{"formula": "Ca3Ti2O7", "sg": "Cmc21", "case": "interstitial O", "xc": "HSE", "transition level above valence band (+2/0) [eV]": 0.90, "transition level below conduction band (+2/0) [eV]": 3.16, "transition level above valence band (0/-2) [eV]": 2.83, "transition level below conduction band (0/-2) [eV]": 1.23}
{"formula": "SrHg2O2Cl2", "sg": "P21/c", "case": "La_Hg, on the 4e position, fractional coordinates 0.4, 0.67, 0.37", "xc": "r²SCAN with HSE06 band edges", "remark": "further charges may be stable", "unpaired electrons (charge +1)": 0.00, "unpaired electrons (charge 0)": 1}
{"formula": "Ga7AlSb8", "sg": "F-43m", "case": "(100) surface, ending in half a plane of Ga over 4 Sb, from the bulk band edges", "xc": "r²SCAN+rVV10", "ionization potential [eV]": 4.50}
{"formula": "La2O2Se", "sg": "P-3m1", "case": "Vac_O", "xc": "r²SCAN with HSE06 band edges", "remark": "further charges may be stable", "unpaired electrons (charge +2)": 0.00, "unpaired electrons (charge +1)": 1, "unpaired electrons (charge 0)": 0.00}
{"formula": "diamond cubic Si", "sg": "Fd-3m", "case": "Au on Si's site next to N on Si's site", "xc": "HSE", "remark": "shallow levels aren't counted", "highest stable charge [e]": 1, "lowest stable charge [e]": -1}
{"formula": "zinc-blende InP", "sg": "F-43m", "case": "nearest-neighbor Zn_In–Mg_In pair", "xc": "HSE", "remark": "shallow levels aren't counted", "highest stable charge [e]": 0, "lowest stable charge [e]": -2}
{"formula": "TbIrSi", "sg": "Pnma", "case": "(100) surface plane, outermost layer 2 Tb, subsurface Ir", "xc": "r²SCAN", "work function [eV]": 3.13}
{"formula": "ordered InAs0.25P0.75", "sg": "Amm2", "case": "(100) surface plane, outermost layer In2AsP, subsurface In2P2, from the bulk band edges", "xc": "HSE", "electron affinity [eV]": 4.34}
{"formula": "Mg2Pd4Ga3", "sg": "C2/m", "case": "(20-3) surface plane, outermost layer Ga, subsurface Pd", "xc": "r²SCAN", "tensile surface stress averaged over directions [N/m]": 2.2}
{"formula": "ordered Hg0.5Cd0.25Zn0.25S", "sg": "I-42m", "case": "N_S", "xc": "HSE", "remark": "further charges may be stable", "transition level above valence band (+3/+2) [eV]": 0.30, "transition level below conduction band (+3/+2) [eV]": 1.07, "transition level above valence band (+2/-1) [eV]": 0.57, "transition level below conduction band (+2/-1) [eV]": 0.79}
{"formula": "4H-SiC", "sg": "P63mc", "case": "P on Si's site next to interstitial O", "xc": "r²SCAN", "transition level above valence band (+1/-1) [eV]": 1.81}
{"formula": "Sc4In2O", "sg": "I4/mmm", "case": "(103) surface plane, outermost layer a half layer of ScO, subsurface In", "xc": "r²SCAN", "surface energy [J/m²]": 1.40}
{"formula": "As2Se2S", "sg": "C2/m", "case": "(001) surface plane, outermost layer As, subsurface Se", "xc": "r²SCAN+rVV10", "outer atoms move out from slab middle (As) [Å]": -0.09}
{"formula": "Li2Ag4P6O18·2H2O", "sg": "P-1", "case": "(100) surface plane, outermost layer AgO2, subsurface H", "xc": "r²SCAN", "tensile surface stress averaged over directions [N/m]": 0.1}
{"formula": "BaAl4O7", "sg": "Pmn21", "case": "Mg on Al's site, site 4b at 0.25 0.18 0.47, in the growth that favours it most", "xc": "r²SCAN with HSE06 band edges", "formation energy with Fermi level at valence band top (charge +1) [eV]": 1.55, "formation energy with Fermi level at valence band top (charge 0) [eV]": 2.50, "formation energy with Fermi level at valence band top (charge -1) [eV]": 3.79}
{"formula": "Tl3PS4", "sg": "Pnma", "case": "(011) surface plane, outermost layer S, subsurface S", "xc": "r²SCAN+rVV10", "outer atoms move out from slab middle (S) [Å]": 0.01}